Calculated properties

Task: estimate the HSE result for keatite (silica) (space group P4₃2₁2) (-3% uniaxial strain along [110]).
Answer: calculated energy gap 7.50 eV
In experiments on unstrained SiO2 (phase not stated), the band gap is 8.8 eV (approximate value).

Q: What does r²SCAN give for LiSc2OsO6 (space group P21/c) (+0.5% biaxial strain in the (001) plane)?
A: The total magnetic moment per atom is 0.30 μB per atom.

Q: What does HSE give for Zr2Cu2GeSiSb2 (space group P-4m2)?
A: The V/N is 18.4 Å3/atom.

Task: estimate the mBEEF result for Eu₂O₂Se (space group P3̄m1).
Answer: total magnetic moment per atom 2.40 μB per atom